Q: What does rev-vdW-DF2 give for SiMe3Cl adsorbed on bare Nb(110) (coverage 0.81 per nm², intact) (remark: at best metastable, as a reacted form is lower in r2SCAN+rVV10)?
A: The closest bonding distance of adsorbate Cl to surface Nb is 2.73 angstrom.